Calculated properties

* CeOS in P4/nmm: HSE06 calculated minimum direct band gap 0.95 eV, calculated band gap with SOC 0.85 eV
* Sr2GeAsN in P21/m: HSE06 calculated minimum direct band gap 1.15 eV, calculated band gap with SOC 0.58 eV